Computed values

crystal & case & functional & result \\
\hline
CH2C(CH2)NH2 adsorbed on Cu(111) & - & rev-vdW-DF2 & nearest-neighbour C_ads–Cu_surf distance 2.11 angstrom; nearest-neighbour N_ads–Cu_surf distance 2.17 angstrom; d_C–C of the adsorbed species 1.42 angstrom; adsorbate C–N bond length 1.42 angstrom \\
RuCp2 adsorbed on bare Cu2O(111) & coverage 0.81 per nm², intact & r2SCAN+rVV10 & shortest interfacial C-Cu bond, adsorbate C to substrate Cu 2.12 angstrom; largest change in C-C bond length on adsorption 0.044 angstrom; maximum change in Ru–C bond length upon adsorption 0.017 angstrom \\